Computed values

According to ωB97M-V//PBE0-D3(BJ), the gas-phase reaction Hf(OMe)3(OEt) → Hf(OH)(OMe)3 + C2H4 (remark: not checked against measurements) has a G(products) − G(reactants) at 298 K and 1 bar of 10 kJ mol⁻¹ and a G(products) − G(reactants) at 500 K and 1 bar of -26 kJ mol⁻¹. At the ωB97M-V//PBE0-D3(BJ) level, the gas-phase reaction Sc(OMe)3 + H2O → Sc(OH)(OMe)2 + MeOH (remark: not checked against measurements) shows a G(products) − G(reactants) at 298 K and 1 bar of -1 kJ mol⁻¹, a G(products) − G(reactants) at 500 K and 1 bar of -7 kJ mol⁻¹ and a G(products) − G(reactants) at 700 K and 1 bar of -14 kJ mol⁻¹.